First-principles data

Mg2Zn3HgO6 (C2) / BEEF-vdW / E_form -1.6 eV atom⁻¹
Pt2SSe2Te (P3m1, #156) / rev-vdW-DF2 / E_form -0.3 eV atom⁻¹
F6GaIn2Na (Fm-3m, #225) / DFT (PBEsol) / E_form -2.3 eV atom⁻¹
Be5CdS5Se (P3m1, #156) / PET-OMAD-S (machine-learned potential) / E_form -0.9 eV atom⁻¹
AlInSbBi (Pmm2) / DFT (r2SCAN) / E_form -0.1 eV atom⁻¹
B2LaNRh2 (I4/mmm, #139) / hybrid DFT (HSE06) / E_form -1.1 eV atom⁻¹
ordered Ba1.5Ca0.5Mg (P4/mmm, #123) / PET-OMAD-S (machine-learned potential) / E_form 0.0 eV atom⁻¹
MoSi2Ta5 (P-4m2, #115) / optB86b-vdW (remark: doubtful: it includes the strain energy of another functional's geometry) / E_form -0.3 eV atom⁻¹
Ge3PbSn2Te6 (P1, #1) / hybrid DFT (HSE06) / E_form -0.2 eV atom⁻¹
ordered Ge0.75Sn0.25 (C2/m, #12) / DFT (PBEsol) / E_form 0.0 eV atom⁻¹
Al2GeSe (I-42d, #122) / hybrid DFT (HSE06) (remark: doubtful: it includes the strain energy of another functional's geometry) / E_form -0.4 eV atom⁻¹
BaZnInSn (R3m) / PET-OMat-S (machine-learned potential) / E_form -0.3 eV atom⁻¹
AgAuBaTe2 (Cmme, #67) / DFT (r2SCAN) / E_form -0.8 eV atom⁻¹
KNa2Au3SbP (R3m) / MS2 (remark: doubtful: it includes the strain energy of another functional's geometry) / E_form -0.4 eV atom⁻¹
AtIPb (Cm, #8) / rVV10 / E_form -0.8 eV atom⁻¹
CuSnY (P4/nmm, #129) / DFT (r2SCAN) / E_form -0.6 eV atom⁻¹